thermal AB-cycle ALD of WSi₂ (A = WOCl₄, B = SiH₂I₂) on Si-terminated tetragonal WSi₂(112) (doses: 10 Pa for 2 s then 100 Pa for 10 s, with 5 s purges) was studied in a mean-field microkinetic model on optB88-vdW//rev-vdW-DF2 (worse than guessing on published processes) (remark: this model missed its lab check; some by-products' volatility is assumed; saturation is unsure, as dense layers rebuild the surface; no growth of WSi2, with solid SiO2 favoured; that may be false, as this functional puts deposition too far uphill), where its net Si growth per cycle at 100 °C equals 0.00 atoms/nm², its net W growth per cycle at 100 °C equals 0.00 atoms/nm², its net Si growth per cycle at 400 °C equals 0.00 atoms/nm² and its net W growth per cycle at 400 °C equals 0.00 atoms/nm².
thermal ALD of TaSi2 on Si-terminated TaSi2(10-12) from TaI5, then SiH3N(CH3)2 (doses: 10 Pa for 2 s then 100 Pa for 10 s, with 5 s purges) was studied in a mean-field microkinetic model on r2SCAN+rVV10//rev-vdW-DF2 (worse than guessing on published processes) (remark: this model missed its lab check; growth from the precursor alone may be false; some by-products' volatility is assumed; saturation is unsure, as dense layers rebuild the surface; etching, with solid C favoured; that may be false, as this functional puts deposition too far uphill; the amount may depend on the film's assumed reach), where its net Si growth per cycle at 300 °C equals -0.50 atoms/nm², its net Ta growth per cycle at 300 °C equals -0.25 atoms/nm², its net Si growth per cycle at 400 °C equals -10 atoms/nm² and its net Ta growth per cycle at 400 °C equals -5.0 atoms/nm².
Within a mean-field microkinetic model on RPBE//rev-vdW-DF2 (worse than guessing on published processes), thermal ALD of TiSi2 on Si-terminated C54-TiSi2(111) from Ti(CH3)2Cp2, then Si3H8 (doses: 10 Pa for 2 s then 100 Pa for 10 s, with 5 s purges) (remark: this model missed its lab check; the model has no sink for the precursor's carbon, so any that stays limits growth; saturation is unsure, as dense layers rebuild the surface; no growth of TiSi2; that may be false, as this functional puts deposition too far uphill) is found to have a net Si growth per cycle at 100 °C of 0.00 atoms/nm², a net Ti growth per cycle at 100 °C of 0.00 atoms/nm², a net Si growth per cycle at 200 °C of 0.00 atoms/nm², a net Ti growth per cycle at 200 °C of 0.00 atoms/nm², a net Si growth per cycle at 300 °C of 0.00 atoms/nm² and a net Ti growth per cycle at 300 °C of 0.00 atoms/nm².